Within HSE06 hybrid DFT, vanadium at an interstitial site in diamond cubic Si (charge +2, spin 3/2, about Td symmetry, nucleus: V with 10 Si at 2.47 to 2.76 Å, part of the defect and with the most spin) is found to have a net spin on the atom (in its Voronoi cell) of 2.402 electrons, a net s spin on the atom (in its PAW sphere) of 0.020 electrons, a net p spin on the atom (in its PAW sphere) of 0.023 electrons and a net d spin on the atom (in its PAW sphere) of 2.186 electrons.